Computed values

- monoclinic SnGe2Br6 in C2/m: r²SCAN+rVV10 calculated E_gap 2.10 eV
- rhombohedral MnRu2Li in R-3m, 3 GPa: TASK density of states within about 0.4 eV of the Fermi energy 0.919 states/eV per atom, largest single-site spin moment (m_max) 2.966 μ_B
- rhombohedral Sc3Ti5N8 in R-3m, -2% [1-100] uniaxial strain: MACE-MPA-0 (machine-learned potential) ΔE vs. the undeformed cell 5.288 meV/atom, tension-positive uniaxial stress -8.327 GPa
- tetragonal Na3TaSe4 in I-42m: MACE-MPA-0 (machine-learned potential) incompressibility 22 GPa